Calculated properties

| Formula | Symmetry | System | Method | Remark | Result | expt. |
|---|---|---|---|---|---|---|
| As1 Cu8(110) surface | No. 139 | 10.8 Å thick film | DFT (r2SCAN) | - | density of states within about 0.2 eV of the Fermi level 0.315 states/eV per atom | - |
| In1 Ni2 Sn2(100) surface | No. 59 | 8.8 Å thick film | r2SCAN+rVV10 | - | density of states within about 0.2 eV of the Fermi level 0.430 states/eV per atom | - |
| Cu1 In2 Ni2 | No. 164 | Mn replacing Cu, substituted fraction x = 1/6 | DFT (r2SCAN) | - | density of states within about 0.4 eV of the Fermi level 0.536 states/eV per atom; spin polarisation near the Fermi level -1.26 %; net spin moment of the cell 4.429 μB; largest spin moment on one atom 3.954 μB | - |
| ordered PbS0.25Se0.75(001) surface | No. 11 | 12.1 Å thick film | DFT (r2SCAN) | - | surface energy 0.2 J/m² | - |
| N2 W1 Zn1 | No. 186 | - | WC | - | density of states within about 0.4 eV of the Fermi level 0.054 states/eV per atom | - |
| Cr1 Ir4 Ti8 V3 | No. 221 | - | DFT (PBEsol) | - | density 9.865 g/cm³; mean distance to the nearest neighbour 2.634 Å; lattice constant a 6.112 Å; mean distance from Cr to its 8 nearest neighbours 2.622 Å; mean distance from V to its 8 nearest neighbours 2.655 Å | - |
| ordered Hg0.2Zn0.8S0.6Se0.4(100) surface | No. 44 | 5.9 Å thick film | DFT (LDA) | - | computed smallest direct gap 1.598 eV | - |
| Al1 Cr1 Mn1 Ti1 | No. 216 | - | MACE-MPA-0 (machine-learned potential) | - | shear modulus (Hill average) 84.36 GPa; Young's modulus (Hill average) 206.6 GPa; elastic constant C11 222.7 GPa; elastic constant C12 76.10 GPa; elastic constant C44 92.68 GPa; Poisson's ratio (Hill average) 0.224 | - |
| ordered Cs0.5Rb0.5CdSb | No. 99 | - | r2SCAN+SOC | - | density of states within about 0.4 eV of the Fermi level 0.116 states/eV per atom | - |
| P4 Pd1 Si3 | No. 121 | As replacing Si (site 1 of 2), substituted fraction x = 1/12 | TM | - | substitution energy 1.8 eV | - |
| Sc4TiSb5 | I4/mmm | (001) surface, 14.4 Å film | PET-OMat-S (machine-learned potential) | - | surface energy 0.5 J/m² | - |
| Bi5 Fe2 O12 | No. 2 | Se replacing O (site 3 of 4), substituted fraction x = 1/24 | hybrid DFT (HSE06) | not the ground state; doubtful: the cells may differ in a second way, such as a distortion that only some of them made, so their differences needn't come from the stated change | density of states within about 0.4 eV of the Fermi level 0.020 states/eV per atom; largest spin moment on one atom 3.394 μB | - |
| gallium (Ga) | No. 63 | - | DFT (LDA) | - | density of states within about 0.4 eV of the Fermi level 0.361 states/eV per atom | - |
| Pb7S6Te | R-3m | Bi substituting for Pb (site 1 of 4), 4.76% Bi | DFT (PBEsol) | - | computed widest gap near the Fermi level 0.231 eV; computed gap between filled and empty levels 0.000 eV | - |
| rhombohedral trinickel disulfide(0001) surface | - | 7.0 Å thick film | DFT (r2SCAN) | - | mean distance to the nearest neighbour 2.202 Å; distance between the film's outermost nuclei 6.026 Å; shortest distance between two atoms 2.171 Å | - |
| Ag1 Ga1 Se4 Zn2 | No. 6 | Sn replacing Ga, substituted fraction x = 1/4 | r2SCAN50 | - | computed gap between filled and empty levels 2.270 eV; net spin moment of the cell 1 μB; largest spin moment on one atom 0.180 μB | - |
| Fe1 Hf1 Ni1 Si2 | No. 119 | - | DFT (r2SCAN) | - | formation energy -0.6 eV per atom | - |
| Ca1 In2 Ni2(110) surface | No. 12 | 11.1 Å thick film | DFT (r2SCAN) | - | work function 4.1 eV | - |
| C15 NbCr2 | No. 227 | Ga replacing Cr, substituted fraction x = 1/16 | MACE-MPA-0 (machine-learned potential) | - | substitution energy -0.5 eV | - |
| bixbyite indium(III) oxide | - | Rh replacing In (site 1 of 2), substituted fraction x = 1/16 | DFT (PBEsol) | - | computed widest gap near the Fermi level 1.188 eV; computed gap between filled and empty levels 0.079 eV | undoped In2O3 (cubic, Ia-3): band gap = 2.6 eV (indirect, forbidden) |
| Al1 Ti5 Zn4(101) surface | No. 123 | 8.3 Å thick film | hybrid DFT (HSE06) | - | density of states within about 0.2 eV of the Fermi level 0.362 states/eV per atom; spin polarisation near the Fermi level 4.59 %; largest spin moment on one atom 1.488 μB | - |
| Ga5 In1 N5 Sb1 | No. 156 | neutral interstitial F, 36-atom host supercell | DFT (PBEsol) | - | density of states within about 0.4 eV of the Fermi level 0.088 states/eV per atom | - |
| cesium manganese chloride (CsMnCl3) | No. 221 | neutral vacant Mn site, 40-atom host supercell | revPBE0 | - | computed widest gap near the Fermi level 3.119 eV; net spin moment of the cell 3 μB; largest spin moment on one atom 4.511 μB | - |
| GeSi15 | R3 | Al substituting for Si (site 5 of 7), 1 in 30 | DFT (PBEsol) | - | substitution energy 0.4 eV | - |
| Ag2 Au3 Zn2(001) surface | No. 12 | 18.9 Å thick film | DFT (PBEsol) | - | work function 4.7 eV | - |
| YCo4Sn2Ge4 | I-42m | - | rev-vdW-DF2 | - | density of states within about 0.4 eV of the Fermi level 0.509 states/eV per atom | - |
| Nb3B2 | P4/mbm | (101) surface, 5.8 Å film | hybrid DFT (HSE06) | doubtful: it includes the strain energy of another functional's geometry | surface energy 3.7 J/m² | - |
| Mo2 Ta3 W1 | No. 123 | - | optB88-vdW | doubtful: it includes the strain energy of another functional's geometry | formation energy -0.2 eV per atom | - |
| La4 O12 Ti3 | No. 148 | Sc replacing Ti (site 2 of 2), substituted fraction x = 1/6 | r2SCAN+D3(BJ)-ATM | - | substitution energy 2.2 eV | - |
| Al2 Bi1 Sb1(110) surface | No. 122 | 4.4 Å thick film | DFT (PBEsol) | - | electron affinity 3.7 eV | - |
| UCoAs2 | P4/nmm | - | hybrid DFT (HSE06) | - | largest spin moment on one atom 1.581 μB | - |
| Sn2Ge3Se4Te | Cm | neutral Se-on-Sn antisite (next to 4 Se and 2 Te), 30-atom cell, from the pure elements | PET-OMat-S (machine-learned potential) | - | formation energy 1.6 eV | - |